ωB97M-V without VV10//ωB97X-D3(BJ) run on gaseous As(SiH3)2, name: bis(silyl)arsenic (remark: not checked against measurements) finished: mean static electronic polarizability = 13.7 Å³
ωB97M-V without VV10//ωB97X-D3(BJ) run on gaseous HfF4(NH3), name: amminetetrafluorohafnium (remark: not checked against measurements) finished: mean static electronic polarizability = 6.98 Å³